Within DFT (r2SCAN), YbMnIrGe$_2$ [I$\bar{4}$m2] is found to have a 5d orbital population per Ir atom (occupied states) of 8.1, a centroid of the occupied Ir 5d PDOS (E$_F$ = 0) of -3.08 eV, a 4s orbital population per Ge atom (occupied states) of 1.3, a centroid of the occupied Ge 4s PDOS (E$_F$ = 0) of -9.56 eV, a 4p orbital population per Ge atom (occupied states) of 3.0 and a centroid of the occupied Ge 4p PDOS (E$_F$ = 0) of -3.69 eV.

AgAu$_2$Sn$_6$ [C2/m] was studied in DFT (r2SCAN), where its 5p orbital population per Sn atom (occupied states) equals 2.6 and its centroid of the occupied Sn 5p PDOS (E$_F$ = 0) equals -3.27 eV.

Within DFT (r2SCAN), BiInWO$_6$ [P$\bar{3}$1c] is found to have a 6s orbital population per Bi atom (occupied states) of 1.8, a Bi 6s-band center vs. VBM (occupied states) of -8.60 eV, a 6p orbital population per Bi atom (occupied states) of 1.1, a Bi 6p-band center vs. VBM (occupied states) of -4.43 eV, a 5s orbital population per In atom (occupied states) of 0.5 and an In 5s-band center vs. VBM (occupied states) of -5.71 eV.

VFe$_2$Rh [P4/mmm] was studied in DFT (r2SCAN), where its 3d orbital population per V atom (occupied states) equals 3.8, its centroid of the occupied V 3d PDOS (E$_F$ = 0) equals -2.24 eV, its 3d orbital population per Fe atom (occupied states) equals 6.7, its centroid of the occupied Fe 3d PDOS (E$_F$ = 0) equals -2.84 eV, its 4d orbital population per Rh atom (occupied states) equals 8.4 and its centroid of the occupied Rh 4d PDOS (E$_F$ = 0) equals -3.13 eV.

Within r2SCAN+rVV10, CuPdS$_6$ [P$\bar{1}$] is found to have a 3d orbital population per Cu atom (occupied states) of 9.6, a centroid of the occupied Cu 3d PDOS (E$_F$ = 0) of -3.04 eV, a 4d orbital population per Pd atom (occupied states) of 8.9, a centroid of the occupied Pd 4d PDOS (E$_F$ = 0) of -3.21 eV, a 3p orbital population per S atom (occupied states) of 4.3 and a centroid of the occupied S 3p PDOS (E$_F$ = 0) of -4.15 eV.

Within DFT (r2SCAN), BaAl3 [P63/mmc] is found to have a 5p orbital population per Ba atom (occupied states) of 5.9, a centroid of the occupied Ba 5p PDOS (E$_F$ = 0) of -13.41 eV, a 3p orbital population per Al atom (occupied states) of 2.3 and a centroid of the occupied Al 3p PDOS (E$_F$ = 0) of -2.55 eV.

Within DFT (r2SCAN), Pd$_2$GaAl$_8$ [C2/m] is found to have a 3p orbital population per Al atom (occupied states) of 2.1 and a centroid of the occupied Al 3p PDOS (E$_F$ = 0) of -4.42 eV.

Nb$_7$Ru [I4/mmm] was studied in DFT (r2SCAN), where its 4d orbital population per Nb atom (occupied states) equals 4.2, its centroid of the occupied Nb 4d PDOS (E$_F$ = 0) equals -1.86 eV, its 4d orbital population per Ru atom (occupied states) equals 7.2 and its centroid of the occupied Ru 4d PDOS (E$_F$ = 0) equals -2.69 eV.